Calculated properties

Calculations on ordered MgTe0.2Se0.6S0.2 (space group No. 1) with r²SCAN+rVV10 yield a ρ_calc of 3.24 g/cm³, an E_hull (compound itself excluded from the hull) of 39 meV per atom and a cohesion energy of 3.67 eV per atom.
Calculations on the sodium beryllium phosphide NaBeP (space group No. 62) with DFT-r2SCAN yield a ρ_calc of 2.37 g/cm³, an E_hull (compound itself excluded from the hull) of 133 meV per atom and a cohesion energy of 3.21 eV per atom.
With DFT-r2SCAN, we obtain for the sodium copper sulfide Na2Cu7S6 (space group No. 156) a ρ_calc of 4.48 g/cm³, a cohesion energy of 3.60 eV per atom and a N(E_F) of 0.454 per eV per atom.
Calculations on the titanium arsenide Ti5As3 (space group No. 193) with DFT-r2SCAN yield a ρ_calc of 6.07 g/cm³, an E_hull (compound itself excluded from the hull) of 30 meV per atom, a cohesion energy of 4.97 eV per atom and a N(E_F) of 0.66 per eV per atom.